Calculated properties

Task: estimate the DFT-r2SCAN result for MgNaAsO$_{4}$ in I-4 (at p = 5 GPa) (remark: without LO-TO splitting).
Answer: highest phonon wavenumber at q = 0 (without LO–TO splitting) 868 cm-1